Relaxed structures from a DFT study of Cu substituting for Si at the coincidence interface of B20 CoSi(001) with Ta-terminated WC-type TaN(0001)

They can include metastable forms and reference structures, such as a clean host or a free molecule. Learned potentials proposed many of the starting structures, and made any amorphous part.

A slab (Co80CuN63Si79Ta84, net moment 0.4 μB), relaxed in r2SCAN with the first 74 atoms held:
307
Lattice="8.7644 0 0 -4.3822 17.5288 0 0 0 33.45" pbc="T T F"
N 7.292 2.448 13.733
N 1.429 2.474 13.706
N 4.379 2.505 13.719
N -0.018 4.941 13.67
N 2.913 4.954 13.697
N 5.825 4.983 13.695
N -1.473 7.415 13.727
N 1.437 7.44 13.696
N 0.001 9.927 13.716
N 5.828 0.007 13.765
N 4.38 7.473 13.751
N 2.921 9.933 13.775
N 5.842 9.959 13.778
N -1.463 12.439 13.833
N 1.44 12.474 13.785
N 0.008 15.025 13.794
N -1.473 17.503 13.765
N 4.363 17.49 13.776
N 4.381 12.469 13.867
N -2.93 14.991 13.857
N 2.909 14.967 13.851
Ta 2.89 1.722 15.095
Ta 7.297 4.138 15.067
Ta 2.886 6.648 15.109
Ta -1.422 9.074 15.103
Ta 0.023 1.628 15.238
Ta 1.437 4.118 15.25
Ta 4.364 4.226 15.189
Ta 0.008 6.552 15.202
Ta 2.894 11.606 15.223
Ta -1.439 14.159 15.224
Ta -0.01 16.723 15.237
Ta 2.881 16.682 15.194
Ta 5.803 1.726 15.277
Ta 5.821 6.644 15.283
Ta 1.441 9.048 15.258
Ta 4.381 9.159 15.267
Ta 0.008 11.543 15.253
Ta 1.414 14.095 15.29
Ta 5.857 11.592 15.386
Ta 4.412 14.145 15.418
Ta -2.922 16.674 15.365
Co 3.571 2.941 17.19
Co 7.95 3.071 17.195
Co 3.635 7.631 17.232
Co -0.873 7.708 17.216
Si 7.155 0.812 17.318
Si 2.756 5.24 17.264
Si 7.116 5.425 17.272
Si 2.671 0.666 17.35
Si 2.774 9.882 17.358
Si -1.777 9.964 17.398
Co 3.743 12.031 17.443
Co -0.918 12.128 17.419
Co -0.904 16.055 17.429
Co 3.705 16.214 17.409
Si 2.769 14.113 17.507
Si 1.381 12.011 17.594
Si -1.949 14.087 17.613
Si 1.373 16.198 17.593
Si 1.377 7.549 17.685
Si 1.378 2.992 17.815
Si 5.741 3.105 17.772
Co 0.522 5.383 17.993
Co 4.878 5.384 18.036
Si 5.742 7.591 17.963
Co 0.504 9.844 18.002
Co 4.888 0.867 18.053
Co 0.491 0.895 18.177
Co 0.541 14.1 18.211
Si -3.023 16.18 18.212
Co 4.858 9.792 18.264
Si 5.747 11.91 18.281
Co 4.791 14.097 18.467
Ta -0.011 1.605 6.521
Ta 2.911 1.606 6.519
Ta 5.832 1.606 6.52
Ta 1.45 4.12 6.5
Ta 4.372 4.12 6.501
Ta 7.293 4.12 6.5
Ta -0.01 6.638 6.503
Ta 2.912 6.639 6.505
Ta 5.832 6.639 6.506
Ta 1.452 9.15 6.526
Ta -1.471 9.15 6.527
Ta 4.373 9.15 6.531
Ta -0.01 16.633 6.549
Ta 5.833 11.65 6.559
Ta -0.009 11.65 6.553
Ta 2.914 11.65 6.557
Ta -1.471 14.141 6.567
Ta 1.452 14.142 6.565
Ta 4.373 14.141 6.571
Ta -2.932 16.632 6.553
Ta 2.912 16.632 6.551
N 1.449 2.449 7.983
N 4.372 2.449 7.983
N 7.293 2.448 7.983
N -0.011 4.961 7.968
N 2.911 4.962 7.969
N 5.832 4.963 7.97
N -1.471 7.473 7.981
N 1.451 7.473 7.98
N 4.373 7.474 7.984
N -0.009 9.979 8.008
N 2.914 9.98 8.012
N 5.833 9.98 8.014
N -1.471 12.477 8.037
N 1.453 12.477 8.035
N 4.374 12.478 8.041
N -2.932 14.971 8.042
N -0.01 14.971 8.037
N 2.914 14.971 8.04
N -1.473 17.47 8.013
N 1.451 17.47 8.013
N 4.372 17.469 8.015
Ta -0.011 1.618 9.41
Ta 2.91 1.619 9.406
Ta 5.832 1.619 9.409
Ta 1.45 4.126 9.386
Ta 4.371 4.127 9.386
Ta 7.293 4.126 9.384
Ta -0.01 6.635 9.389
Ta 2.912 6.636 9.391
Ta 5.832 6.636 9.394
Ta -1.47 9.142 9.415
Ta 1.452 9.142 9.416
Ta 4.373 9.143 9.423
Ta -0.009 11.644 9.446
Ta -2.932 16.642 9.449
Ta -0.01 16.644 9.441
Ta 2.912 16.643 9.445
Ta 2.914 11.645 9.453
Ta 5.834 11.645 9.458
Ta -1.471 14.144 9.464
Ta 1.452 14.144 9.46
Ta 4.374 14.143 9.473
N 7.291 2.449 10.849
N 1.445 2.458 10.848
N 4.374 2.459 10.848
N -0.008 4.959 10.83
N 2.909 4.96 10.833
N 5.829 4.967 10.833
N -1.474 7.462 10.847
N 1.449 7.468 10.844
N 4.375 7.471 10.854
N -0.005 9.97 10.874
N 2.915 9.971 10.885
N 5.831 9.977 10.888
N -1.473 12.474 10.918
N 1.454 12.477 10.909
N 4.378 12.478 10.93
N -2.933 14.976 10.931
N -0.009 14.978 10.913
N 2.916 14.972 10.923
N -1.475 17.475 10.885
N 1.45 17.483 10.885
N 4.374 17.475 10.892
Ta -0.015 1.62 12.31
Ta 2.909 1.627 12.287
Ta 5.83 1.63 12.315
Ta 1.448 4.129 12.283
Ta 4.371 4.137 12.278
Ta 7.288 4.126 12.259
Ta -0.012 6.624 12.279
Ta 2.912 6.63 12.274
Ta 5.829 6.634 12.3
Ta -1.472 9.127 12.297
Ta 1.455 9.131 12.315
Ta 4.377 9.137 12.333
Ta -0.007 11.636 12.345
Ta 2.91 16.648 12.345
Ta -0.01 16.66 12.341
Ta 2.917 11.637 12.357
Ta 5.835 11.64 12.387
Ta -1.467 14.144 12.375
Ta 1.453 14.145 12.37
Ta 4.375 14.142 12.411
Ta -2.934 16.648 12.371
Co 2.662 4.348 19.347
Co 7.028 4.376 19.321
Si 3.56 2.195 19.436
Si 7.904 2.224 19.428
Si 3.538 6.641 19.415
Si -0.822 6.659 19.399
Co -1.706 8.827 19.43
Co 2.618 8.782 19.385
Co 2.617 17.489 19.426
Si -0.797 11.047 19.535
Co -1.693 17.5 19.517
Si 3.511 11.032 19.582
Co 2.608 13.117 19.559
Si -0.819 15.348 19.628
Si 3.485 15.404 19.646
Co -1.715 13.163 19.669
Si 0.523 4.432 20.165
Si 4.909 4.433 20.188
Si 0.513 8.82 20.215
Si 0.505 0.045 20.334
Si 4.906 0.015 20.288
Co 1.413 2.183 20.326
Co 5.779 2.156 20.312
Co 1.405 6.56 20.288
Co 5.798 6.57 20.284
Si 4.91 8.809 20.309
Co 1.394 10.921 20.439
Si 0.522 13.178 20.378
Co 5.796 10.948 20.453
Si 4.889 13.19 20.502
Co -2.983 15.339 20.549
Co 1.389 15.301 20.477
Co -0.769 3.127 21.547
Co 3.629 3.123 21.575
Si 2.719 5.244 21.61
Si 7.103 5.246 21.61
Co -0.775 7.482 21.578
Co 3.593 7.476 21.588
Si 2.715 0.873 21.704
Si 7.087 0.877 21.697
Si -1.645 9.615 21.702
Si 2.717 9.599 21.711
Co -0.771 11.853 21.725
Co 3.57 11.853 21.741
Co -0.769 16.263 21.729
Co 3.577 16.277 21.725
Si -1.661 14.023 21.838
Si 2.703 14.013 21.806
Co 4.854 0.94 22.549
Co 0.48 0.973 22.47
Si 1.348 3.073 22.467
Si 5.745 3.053 22.463
Co 0.467 5.288 22.498
Co 4.858 5.284 22.504
Si 1.354 7.422 22.455
Si 5.739 7.414 22.46
Co 0.473 9.661 22.573
Co 4.86 9.65 22.584
Si 1.346 11.795 22.587
Si 5.728 11.794 22.596
Si 1.332 16.188 22.581
Co 0.486 14.04 22.672
Co 4.818 14.068 22.682
Si -3.08 16.262 22.663
Co 7.071 4.334 23.769
Co 2.688 4.377 23.764
Co -1.723 8.716 23.817
Co 2.655 8.72 23.836
Co 2.576 17.517 23.847
Co 2.743 0.007 23.854
Si 3.56 2.245 23.892
Si 7.986 2.161 23.942
Si -0.822 6.591 23.869
Si 3.56 6.599 23.871
Co -1.723 13.094 23.916
Co 2.653 13.11 23.92
Si -0.829 10.955 23.965
Si 3.547 10.95 23.97
Si -0.839 15.368 23.982
Si 3.577 15.45 24.052
Cu 0.495 0.026 24.735
Co 5.812 2.207 24.717
Co 1.448 2.289 24.708
Si 0.544 4.422 24.68
Si 4.939 4.418 24.68
Co 1.424 6.562 24.691
Co 5.812 6.559 24.691
Si 0.54 8.783 24.721
Si 4.925 8.779 24.728
Si 4.903 0.051 24.758
Co 1.411 10.937 24.79
Co 5.801 10.915 24.776
Si 0.525 13.167 24.81
Si 4.911 13.152 24.807
Co -2.936 15.254 24.822
Co 1.412 15.308 24.805
Co 7.938 3.148 26.001
Co 3.567 3.155 25.986
Co -0.824 7.492 25.982
Co 3.562 7.488 25.988
Co -0.833 11.843 26.071
Co 3.545 11.85 26.07
Co -0.841 16.273 26.064
Si 2.64 0.896 26.183
Si 7.118 0.886 26.217
Co 3.461 16.219 26.182
Si 2.682 5.28 26.26
Si 7.063 5.275 26.257
Si -1.699 9.613 26.307
Si 2.685 9.615 26.299
Si -1.699 14.002 26.337
Si 2.672 14.015 26.377
Co 0.49 5.339 26.817
Co 4.877 5.325 26.814
Co 4.871 0.967 26.852
Si 5.705 3.136 26.878
Si 1.328 3.169 26.883
Si 1.323 7.48 26.877
Si 5.704 7.471 26.885
Co 0.495 9.676 26.872
Co 4.879 9.668 26.884
Co 0.468 14.068 26.926
Co 4.88 14.066 26.925
Si -3.126 16.32 26.867
Co 0.499 1.026 27.003
Si 5.685 11.847 26.953
Si 1.317 11.867 26.951
Si 1.274 16.259 26.968

A slab (Co80CuN63Si79Ta84, net moment 2.5 μB), relaxed in r2SCAN with the first 74 atoms held:
307
Lattice="8.7644 0 0 -4.3822 17.5288 0 0 0 33.45" pbc="T T F"
N 7.292 2.448 13.733
N 1.429 2.474 13.706
N 4.379 2.505 13.719
N -0.018 4.941 13.67
N 2.913 4.954 13.697
N 5.825 4.983 13.695
N -1.473 7.415 13.727
N 1.437 7.44 13.696
N 0.001 9.927 13.716
N 5.828 0.007 13.765
N 4.38 7.473 13.751
N 2.921 9.933 13.775
N 5.842 9.959 13.778
N -1.463 12.439 13.833
N 1.44 12.474 13.785
N 0.008 15.025 13.794
N -1.473 17.503 13.765
N 4.363 17.49 13.776
N 4.381 12.469 13.867
N -2.93 14.991 13.857
N 2.909 14.967 13.851
Ta 2.89 1.722 15.095
Ta 7.297 4.138 15.067
Ta 2.886 6.648 15.109
Ta -1.422 9.074 15.103
Ta 0.023 1.628 15.238
Ta 1.437 4.118 15.25
Ta 4.364 4.226 15.189
Ta 0.008 6.552 15.202
Ta 2.894 11.606 15.223
Ta -1.439 14.159 15.224
Ta -0.01 16.723 15.237
Ta 2.881 16.682 15.194
Ta 5.803 1.726 15.277
Ta 5.821 6.644 15.283
Ta 1.441 9.048 15.258
Ta 4.381 9.159 15.267
Ta 0.008 11.543 15.253
Ta 1.414 14.095 15.29
Ta 5.857 11.592 15.386
Ta 4.412 14.145 15.418
Ta -2.922 16.674 15.365
Co 3.571 2.941 17.19
Co 7.95 3.071 17.195
Co 3.635 7.631 17.232
Co -0.873 7.708 17.216
Si 7.155 0.812 17.318
Si 2.756 5.24 17.264
Si 7.116 5.425 17.272
Si 2.671 0.666 17.35
Si 2.774 9.882 17.358
Si -1.777 9.964 17.398
Co 3.743 12.031 17.443
Co -0.918 12.128 17.419
Co -0.904 16.055 17.429
Co 3.705 16.214 17.409
Si 2.769 14.113 17.507
Si 1.381 12.011 17.594
Si -1.949 14.087 17.613
Si 1.373 16.198 17.593
Si 1.377 7.549 17.685
Si 1.378 2.992 17.815
Si 5.741 3.105 17.772
Co 0.522 5.383 17.993
Co 4.878 5.384 18.036
Si 5.742 7.591 17.963
Co 0.504 9.844 18.002
Co 4.888 0.867 18.053
Co 0.491 0.895 18.177
Co 0.541 14.1 18.211
Si -3.023 16.18 18.212
Co 4.858 9.792 18.264
Si 5.747 11.91 18.281
Co 4.791 14.097 18.467
Ta -0.011 1.605 6.521
Ta 2.911 1.606 6.519
Ta 5.832 1.606 6.52
Ta 1.45 4.12 6.5
Ta 4.372 4.12 6.501
Ta 7.293 4.12 6.5
Ta -0.01 6.638 6.503
Ta 2.912 6.638 6.505
Ta 5.832 6.639 6.506
Ta 1.452 9.15 6.526
Ta -1.471 9.15 6.527
Ta 4.373 9.15 6.531
Ta -0.01 16.633 6.549
Ta 5.833 11.65 6.559
Ta -0.009 11.65 6.553
Ta 2.914 11.65 6.557
Ta -1.471 14.141 6.567
Ta 1.452 14.141 6.565
Ta 4.373 14.141 6.571
Ta -2.932 16.632 6.553
Ta 2.912 16.632 6.551
N 1.449 2.449 7.983
N 4.372 2.449 7.983
N 7.293 2.448 7.983
N -0.011 4.961 7.968
N 2.911 4.962 7.969
N 5.832 4.962 7.97
N -1.471 7.473 7.981
N 1.451 7.473 7.98
N 4.373 7.474 7.984
N -0.009 9.979 8.008
N 2.914 9.98 8.012
N 5.833 9.98 8.014
N -1.471 12.477 8.037
N 1.453 12.477 8.035
N 4.374 12.478 8.041
N -2.932 14.971 8.042
N -0.01 14.971 8.037
N 2.914 14.971 8.04
N -1.472 17.47 8.013
N 1.451 17.47 8.013
N 4.372 17.469 8.016
Ta -0.011 1.618 9.41
Ta 2.91 1.619 9.406
Ta 5.832 1.619 9.409
Ta 1.45 4.126 9.386
Ta 4.371 4.127 9.386
Ta 7.293 4.126 9.384
Ta -0.01 6.635 9.389
Ta 2.912 6.636 9.391
Ta 5.832 6.636 9.394
Ta -1.47 9.142 9.415
Ta 1.452 9.142 9.416
Ta 4.373 9.143 9.423
Ta -0.009 11.644 9.446
Ta -2.932 16.642 9.449
Ta -0.01 16.644 9.441
Ta 2.912 16.643 9.445
Ta 2.914 11.645 9.453
Ta 5.834 11.645 9.458
Ta -1.471 14.144 9.464
Ta 1.452 14.144 9.46
Ta 4.374 14.143 9.473
N 7.291 2.449 10.849
N 1.445 2.458 10.848
N 4.374 2.459 10.848
N -0.008 4.959 10.83
N 2.909 4.96 10.833
N 5.829 4.967 10.833
N -1.474 7.462 10.847
N 1.449 7.468 10.844
N 4.375 7.471 10.854
N -0.005 9.97 10.874
N 2.915 9.971 10.885
N 5.831 9.977 10.888
N -1.473 12.474 10.918
N 1.453 12.477 10.909
N 4.378 12.478 10.93
N -2.933 14.976 10.931
N -0.009 14.978 10.913
N 2.916 14.972 10.923
N -1.475 17.475 10.885
N 1.45 17.483 10.885
N 4.374 17.475 10.892
Ta -0.015 1.62 12.31
Ta 2.909 1.627 12.287
Ta 5.83 1.631 12.315
Ta 1.448 4.129 12.283
Ta 4.371 4.137 12.278
Ta 7.288 4.126 12.259
Ta -0.012 6.624 12.279
Ta 2.912 6.63 12.274
Ta 5.829 6.634 12.3
Ta -1.472 9.127 12.297
Ta 1.456 9.131 12.315
Ta 4.377 9.137 12.333
Ta -0.007 11.636 12.345
Ta 2.91 16.648 12.345
Ta -0.01 16.66 12.341
Ta 2.917 11.637 12.357
Ta 5.835 11.64 12.387
Ta -1.467 14.144 12.375
Ta 1.453 14.145 12.37
Ta 4.375 14.142 12.411
Ta -2.934 16.648 12.371
Co 2.653 4.359 19.346
Co 7.027 4.378 19.319
Si 3.551 2.195 19.436
Si 7.91 2.223 19.431
Si 3.535 6.64 19.413
Si -0.829 6.657 19.396
Co -1.704 8.827 19.434
Co 2.612 8.777 19.385
Co 2.619 17.485 19.427
Si -0.796 11.054 19.539
Co -1.684 17.501 19.515
Si 3.514 11.028 19.582
Co 2.609 13.116 19.563
Si -0.811 15.35 19.626
Si 3.485 15.403 19.646
Co -1.707 13.166 19.662
Si 0.513 4.413 20.169
Si 4.902 4.426 20.189
Si 0.511 8.829 20.207
Si 0.511 0.041 20.336
Si 4.908 0.019 20.29
Co 1.41 2.173 20.321
Co 5.783 2.162 20.293
Co 1.39 6.551 20.295
Co 5.798 6.573 20.285
Si 4.91 8.815 20.309
Co 1.4 10.927 20.443
Si 0.521 13.177 20.38
Co 5.8 10.954 20.458
Si 4.898 13.186 20.499
Co -2.975 15.335 20.51
Co 1.391 15.296 20.493
Co 3.604 3.115 21.573
Co 7.961 3.117 21.558
Si 2.716 5.239 21.612
Si 7.09 5.241 21.607
Co -0.763 7.493 21.583
Co 3.587 7.476 21.58
Si 2.714 0.878 21.698
Si 7.079 0.875 21.687
Si -1.649 9.629 21.703
Si 2.714 9.599 21.711
Co -0.769 11.876 21.744
Co 3.563 11.851 21.732
Co -0.77 16.267 21.735
Co 3.57 16.279 21.723
Si -1.657 14.026 21.828
Si 2.702 14.004 21.819
Si 1.335 3.06 22.441
Si 5.725 3.062 22.446
Co 0.466 5.3 22.482
Co 4.849 5.293 22.495
Si 1.361 7.423 22.461
Si 5.721 7.417 22.46
Co 0.461 0.923 22.562
Co 4.853 0.926 22.561
Co 0.458 9.645 22.587
Co 4.856 9.663 22.586
Si 1.345 11.795 22.599
Si 5.732 11.807 22.597
Si -3.055 16.216 22.585
Si 1.339 16.211 22.587
Co 0.474 14.041 22.703
Co 4.845 14.056 22.671
Co 2.647 4.366 23.767
Co 7.035 4.371 23.771
Co -1.728 8.71 23.801
Co 2.662 8.724 23.836
Co 2.653 0.004 23.857
Co 7.037 0.009 23.87
Si 3.541 2.248 23.876
Si 7.92 2.246 23.874
Si -0.835 6.581 23.871
Si 3.552 6.598 23.876
Co -1.72 13.122 23.931
Co 2.633 13.113 23.948
Si -0.822 10.978 23.977
Si 3.545 10.962 23.977
Si -0.838 15.382 23.993
Si 3.54 15.382 23.987
Si 0.517 0.066 24.746
Si 4.904 0.08 24.739
Co 1.406 2.215 24.699
Co 5.789 2.223 24.7
Si 0.525 4.424 24.669
Si 4.911 4.435 24.672
Co 1.415 6.553 24.687
Co 5.791 6.574 24.695
Si 0.538 8.749 24.695
Si 4.91 8.788 24.73
Co 1.393 10.908 24.78
Co 5.817 10.914 24.769
Si 4.925 13.205 24.8
Co -2.97 15.367 24.803
Co 1.418 15.357 24.794
Si 0.555 13.171 24.904
Co 7.924 3.15 25.97
Co 3.543 3.157 25.969
Co -0.837 7.484 25.979
Co 3.544 7.499 26.004
Co 3.668 11.88 26.045
Co -0.865 11.85 26.08
Co -0.839 16.333 26.051
Co 3.539 16.302 26.063
Si 2.665 0.943 26.282
Si 7.051 0.936 26.273
Si 2.664 5.279 26.264
Si 7.046 5.275 26.252
Si -1.704 9.616 26.31
Si 2.707 9.675 26.27
Si -1.682 14.046 26.343
Si 2.678 14 26.366
Co 4.861 1.012 26.844
Co 0.475 5.321 26.808
Co 4.861 5.335 26.813
Co 0.491 9.672 26.801
Co 0.478 0.987 26.853
Si 1.303 3.143 26.862
Si 5.689 3.157 26.861
Si 1.308 7.462 26.864
Si 5.691 7.48 26.889
Co 4.889 9.692 26.885
Co 4.892 14.125 26.925
Si -3.075 16.318 26.94
Si 1.313 16.364 26.931
Si 5.739 11.884 26.954
Cu 1.417 11.977 27.005
Co 0.467 14.236 26.953

A slab (Co80CuN63Si79Ta84, net moment 1.2 μB), relaxed in r2SCAN with the first 74 atoms held:
307
Lattice="8.7644 0 0 -4.3822 17.5288 0 0 0 33.45" pbc="T T F"
N 7.292 2.448 13.733
N 1.429 2.474 13.706
N 4.379 2.505 13.719
N -0.018 4.941 13.67
N 2.913 4.954 13.697
N 5.825 4.983 13.695
N -1.473 7.415 13.727
N 1.437 7.44 13.696
N 0.001 9.927 13.716
N 5.828 0.007 13.765
N 4.38 7.473 13.751
N 2.921 9.933 13.775
N 5.842 9.959 13.778
N -1.463 12.439 13.833
N 1.44 12.474 13.785
N 0.008 15.025 13.794
N -1.473 17.503 13.765
N 4.363 17.49 13.776
N 4.381 12.469 13.867
N -2.93 14.991 13.857
N 2.909 14.967 13.851
Ta 2.89 1.722 15.095
Ta 7.297 4.138 15.067
Ta 2.886 6.648 15.109
Ta -1.422 9.074 15.103
Ta 0.023 1.628 15.238
Ta 1.437 4.118 15.25
Ta 4.364 4.226 15.189
Ta 0.008 6.552 15.202
Ta 2.894 11.606 15.223
Ta -1.439 14.159 15.224
Ta -0.01 16.723 15.237
Ta 2.881 16.682 15.194
Ta 5.803 1.726 15.277
Ta 5.821 6.644 15.283
Ta 1.441 9.048 15.258
Ta 4.381 9.159 15.267
Ta 0.008 11.543 15.253
Ta 1.414 14.095 15.29
Ta 5.857 11.592 15.386
Ta 4.412 14.145 15.418
Ta -2.922 16.674 15.365
Co 3.571 2.941 17.19
Co 7.95 3.071 17.195
Co 3.635 7.631 17.232
Co -0.873 7.708 17.216
Si 7.155 0.812 17.318
Si 2.756 5.24 17.264
Si 7.116 5.425 17.272
Si 2.671 0.666 17.35
Si 2.774 9.882 17.358
Si -1.777 9.964 17.398
Co 3.743 12.031 17.443
Co -0.918 12.128 17.419
Co -0.904 16.055 17.429
Co 3.705 16.214 17.409
Si 2.769 14.113 17.507
Si 1.381 12.011 17.594
Si -1.949 14.087 17.613
Si 1.373 16.198 17.593
Si 1.377 7.549 17.685
Si 1.378 2.992 17.815
Si 5.741 3.105 17.772
Co 0.522 5.383 17.993
Co 4.878 5.384 18.036
Si 5.742 7.591 17.963
Co 0.504 9.844 18.002
Co 4.888 0.867 18.053
Co 0.491 0.895 18.177
Co 0.541 14.1 18.211
Si -3.023 16.18 18.212
Co 4.858 9.792 18.264
Si 5.747 11.91 18.281
Co 4.791 14.097 18.467
Ta -0.011 1.605 6.521
Ta 2.911 1.606 6.519
Ta 5.832 1.606 6.52
Ta 1.45 4.12 6.5
Ta 4.372 4.12 6.501
Ta 7.293 4.12 6.5
Ta -0.01 6.638 6.503
Ta 2.912 6.639 6.505
Ta 5.832 6.639 6.506
Ta -1.471 9.15 6.527
Ta 1.452 9.15 6.526
Ta 4.373 9.15 6.531
Ta -0.01 16.633 6.549
Ta 5.833 11.65 6.559
Ta -0.009 11.65 6.553
Ta 2.914 11.65 6.557
Ta -1.471 14.141 6.567
Ta 1.452 14.141 6.565
Ta 4.373 14.141 6.571
Ta -2.932 16.632 6.553
Ta 2.912 16.632 6.551
N 1.449 2.449 7.983
N 4.372 2.449 7.983
N 7.293 2.448 7.983
N -0.011 4.961 7.968
N 2.911 4.962 7.969
N 5.832 4.962 7.97
N -1.471 7.473 7.981
N 1.451 7.473 7.98
N 4.373 7.474 7.984
N -0.009 9.979 8.008
N 2.914 9.98 8.012
N 5.833 9.98 8.014
N -1.471 12.477 8.037
N 1.453 12.477 8.035
N 4.374 12.478 8.041
N -2.932 14.971 8.042
N -0.01 14.971 8.037
N 2.914 14.971 8.04
N -1.472 17.47 8.013
N 1.451 17.47 8.013
N 4.372 17.469 8.015
Ta -0.011 1.618 9.41
Ta 2.91 1.619 9.406
Ta 5.832 1.619 9.409
Ta 1.45 4.126 9.386
Ta 4.371 4.127 9.386
Ta 7.293 4.126 9.384
Ta -0.01 6.635 9.389
Ta 2.912 6.636 9.391
Ta 5.832 6.636 9.394
Ta -1.47 9.142 9.415
Ta 1.452 9.142 9.416
Ta 4.373 9.143 9.423
Ta -0.009 11.644 9.446
Ta -2.932 16.642 9.449
Ta -0.01 16.644 9.441
Ta 2.912 16.643 9.445
Ta 2.914 11.645 9.453
Ta 5.834 11.645 9.458
Ta -1.471 14.144 9.464
Ta 1.452 14.144 9.46
Ta 4.374 14.143 9.473
N 7.291 2.449 10.849
N 1.445 2.458 10.848
N 4.374 2.459 10.848
N -0.008 4.959 10.83
N 2.909 4.96 10.833
N 5.829 4.967 10.833
N -1.474 7.462 10.847
N 1.449 7.468 10.844
N 4.375 7.471 10.854
N -0.005 9.97 10.874
N 2.915 9.971 10.885
N 5.831 9.977 10.888
N -1.473 12.474 10.918
N 1.453 12.477 10.909
N 4.378 12.478 10.93
N -2.933 14.976 10.931
N -0.009 14.978 10.913
N 2.916 14.972 10.923
N -1.475 17.475 10.885
N 1.45 17.483 10.885
N 4.374 17.475 10.892
Ta -0.015 1.62 12.31
Ta 2.909 1.627 12.287
Ta 5.83 1.631 12.315
Ta 1.448 4.129 12.283
Ta 4.371 4.137 12.278
Ta 7.288 4.126 12.259
Ta -0.012 6.624 12.279
Ta 2.912 6.63 12.274
Ta 5.829 6.634 12.3
Ta -1.472 9.128 12.297
Ta 1.456 9.131 12.315
Ta 4.377 9.137 12.333
Ta -0.007 11.636 12.345
Ta 2.91 16.648 12.345
Ta -0.01 16.66 12.341
Ta 2.917 11.637 12.357
Ta 5.835 11.64 12.387
Ta -1.467 14.144 12.375
Ta 1.453 14.145 12.37
Ta 4.375 14.142 12.411
Ta -2.934 16.648 12.371
Co 2.655 4.354 19.347
Co 7.028 4.378 19.32
Si 3.547 2.195 19.433
Si 7.913 2.228 19.432
Si 3.535 6.645 19.415
Si -0.821 6.661 19.402
Co -1.704 8.825 19.436
Co 2.612 8.782 19.385
Co 2.619 17.491 19.427
Si -0.802 11.046 19.543
Co -1.687 17.502 19.515
Si 3.517 11.027 19.581
Co 2.608 13.114 19.559
Si -0.815 15.348 19.623
Si 3.487 15.406 19.642
Co -1.709 13.163 19.661
Si 0.519 4.425 20.175
Si 4.902 4.433 20.183
Si 0.512 8.825 20.226
Si 0.511 0.043 20.334
Si 4.904 0.018 20.284
Co 1.412 2.176 20.328
Co 5.775 2.161 20.298
Co 1.405 6.564 20.287
Co 5.794 6.57 20.286
Si 4.909 8.815 20.314
Co 1.401 10.929 20.433
Si 0.518 13.175 20.374
Co 5.798 10.945 20.465
Si 4.898 13.181 20.495
Co -2.978 15.335 20.506
Co 1.39 15.302 20.477
Co 3.62 3.124 21.576
Co 7.963 3.12 21.556
Si 2.709 5.25 21.613
Si 7.1 5.252 21.611
Co -0.785 7.484 21.579
Co 3.593 7.484 21.596
Si 2.71 0.875 21.698
Si 7.083 0.881 21.684
Si -1.653 9.614 21.726
Si 2.714 9.603 21.714
Co -0.776 11.867 21.74
Co 3.56 11.852 21.728
Co -0.776 16.267 21.726
Co 3.566 16.283 21.717
Si -1.665 14.022 21.82
Si 2.702 14.008 21.798
Si 1.329 3.064 22.446
Si 5.738 3.062 22.448
Co 0.471 5.294 22.488
Co 4.84 5.288 22.503
Si 1.346 7.43 22.461
Si 5.738 7.427 22.472
Co 0.46 0.926 22.562
Co 4.857 0.935 22.552
Co 4.846 9.65 22.603
Co 0.47 9.662 22.579
Si 1.343 11.797 22.587
Si 5.724 11.798 22.598
Si -3.058 16.219 22.577
Si 1.335 16.215 22.57
Co 0.471 14.052 22.673
Co 4.839 14.056 22.661
Co 2.661 4.356 23.758
Co 7.046 4.371 23.771
Co 2.66 8.726 23.837
Co 2.65 0.005 23.858
Co 7.027 0.007 23.864
Si 3.54 2.235 23.881
Si 7.926 2.249 23.883
Si -0.824 6.599 23.873
Si 3.559 6.608 23.89
Co -1.728 8.718 23.854
Co -1.728 13.126 23.923
Co 2.634 13.13 23.919
Si -0.835 10.966 23.973
Si 3.55 10.966 23.979
Si -0.851 15.384 23.974
Si 3.535 15.39 23.973
Si 4.915 4.396 24.643
Si 0.516 0.074 24.743
Si 4.899 0.069 24.739
Co 1.406 2.219 24.703
Co 5.795 2.204 24.701
Si 0.525 4.431 24.671
Co 5.788 6.539 24.679
Co 1.43 6.555 24.69
Si 0.554 8.812 24.72
Si 4.946 8.779 24.807
Co 1.414 10.96 24.799
Co 5.792 10.961 24.789
Si 0.519 13.184 24.807
Si 4.903 13.198 24.79
Co 1.406 15.348 24.784
Co -2.982 15.367 24.787
Co 3.546 3.144 25.972
Co 7.919 3.156 25.987
Co -0.711 7.503 25.967
Co 3.534 7.478 25.999
Co -0.84 16.307 26.047
Co -0.837 11.875 26.078
Co 3.541 11.909 26.064
Co 3.535 16.311 26.052
Si 7.08 5.322 26.209
Si 2.663 0.93 26.286
Si 7.044 0.928 26.296
Si 2.669 5.274 26.254
Si -1.688 9.593 26.288
Si 2.703 9.629 26.301
Si -1.705 14.062 26.323
Si 2.668 14.062 26.342
Co 4.861 5.322 26.748
Co 4.856 0.978 26.849
Co 0.497 5.339 26.817
Co 0.476 0.991 26.853
Si 1.304 3.146 26.869
Si 5.687 3.127 26.855
Si 1.373 7.494 26.887
Cu 5.824 7.579 26.929
Co 0.513 9.707 26.881
Co 4.858 9.807 26.918
Si 5.693 11.948 26.94
Co 0.478 14.117 26.912
Co 4.864 14.142 26.898
Si -3.078 16.318 26.924
Si 1.299 16.303 26.934
Si 1.316 11.906 26.95
